DFT results

compound; method; remark; log₁₀(k_1/s⁻¹), forward step, per site with θ = 1 for each adsorbed reactant, T = 200 °C; log₁₀(k_1/s⁻¹), forward step, per site with θ = 1 for each adsorbed reactant, T = 300 °C; log₁₀(k_1/s⁻¹), forward step, per site with θ = 1 for each adsorbed reactant, T = 400 °C
the reaction AlCl2* + CuCl* → AlCl3* + Cu* on Al-terminated θ-CuAl2(001); harmonic transition-state theory on optB88-vdW//rev-vdW-DF2; the same calculation in rev-vdW-DF2 missed its lab check on barriers; 7.9; 8.8; 9.3